First-principles data

compound, system, theory, remark, result
one Bi atom on free-standing graphene with a six-atom hole (one ring) whose 6 rim atoms each carry one F, "where it lands, in a periodic sheet of 72 atoms", r2SCAN+rVV10, -, work function on the adatom side of the sheet 4.41 eV
gas-phase dissociation AlH2(tBu)⁻ → AlH(tBu) + H⁻, -, ωB97M-V//ωB97X-D3(BJ), not checked against measurements, ΔE of dissociation at 0 K 3.11 eV
amorphous In-Ga-Zn oxide (In:Ga:Zn = 5:1:3), "In atom (bonded to 6 O; 3.73 Å from the defect) at an O vacancy holding one H (charge +1; as H on metal; the missing O was bonded to 2 In, 1 Ga and 1 Zn; nearest metals In at 2.0 Å, In at 2.2 Å, Zn at 2.5 Å, Ga at 2.8 Å and Zn at 3.6 Å)", HSE06 on r2SCAN geometries, "such values missed their lab check, which had only other elements; a learned potential made the glass; the structure isn't a minimum in HSE06", nuclear quadrupole interaction constant C_Q(¹¹⁵In) 191 MHz
breakdown of Ti(HCl)(NH2) already adsorbed on N/Ti-terminated TiN(100) into Ti(NH2)* and HCl*, -, rev-vdW-DF2, this method missed its lab check; freeing the products takes more than this barrier; a reactant or product has no intact minimum, E_a from the adsorbed reactant 0.43 eV